Compound, System, Theory, Remark, Result
rock-salt MgO with 4 Be for Mg in 16 formula units, "one quasi-random cell, (001) film at 0% biaxial strain, space group P1", r2SCAN+rVV10, not checked against measurements, average bond length at the Be sites 1.593 angstrom; smallest nearest-neighbor distance around Be 1.548 angstrom; effective coordination number (ECoN) of Be 2.9; maximum atomic displacement of Be relative to its ideal position 0.95 angstrom; average bond length at the Mg sites 2.079 angstrom; smallest nearest-neighbor distance around Mg 1.969 angstrom
rutile cell of 8 TiO2 formula units in which 1 Be and 2 Sb occupy Ti sites, "relaxed to zero stress, lowest-energy configuration sampled, SG P1", r2SCAN+rVV10, not checked against measurements; the rutile cell is partly reconstructed, average bond length at the Be sites 1.617 angstrom; smallest nearest-neighbor distance around Be 1.577 angstrom; effective coordination number (ECoN) of Be 3.4; maximum atomic displacement of Be relative to its ideal position 1.45 angstrom; average bond length at the Sb sites 1.985 angstrom; smallest nearest-neighbor distance around Sb 1.916 angstrom
180° domain wall on the (11-20) plane in wurtzite BeO, "armchair-type inversion domain boundary, (0001) biaxial strain +2%", r2SCAN+rVV10, -, ⟨d(Be)⟩ in the domain interior 1.661 angstrom; Be mean bond length (domain wall) 1.655 angstrom; mean Be bond length at the transition state for domain-wall motion 1.650 angstrom
"MgO:Be (rock salt, 2 Be_Mg in 16 f.u.)", "-1% biaxially strained (111) film, modeled by one quasi-random P1 supercell", r2SCAN+rVV10, not checked against measurements, average bond length at the Be sites 1.634 angstrom; smallest nearest-neighbor distance around Be 1.597 angstrom; effective coordination number (ECoN) of Be 3; maximum atomic displacement of Be relative to its ideal position 0.74 angstrom; average bond length at the Mg sites 2.072 angstrom; smallest nearest-neighbor distance around Mg 1.982 angstrom
rutile cell of 16 TiO2 formula units in which 1 Be and 2 Ta occupy Ti sites, "lowest-energy config. found, stress = 0, SG Cm", r2SCAN+rVV10, not checked against measurements; the rutile cell is partly reconstructed; the rutile cell can't hold a distortion that may lower it, average bond length at the Be sites 1.635 angstrom; smallest nearest-neighbor distance around Be 1.606 angstrom; effective coordination number (ECoN) of Be 3.9; maximum atomic displacement of Be relative to its ideal position 1.61 angstrom; average bond length at the Ti sites 1.950 angstrom; smallest nearest-neighbor distance around Ti 1.810 angstrom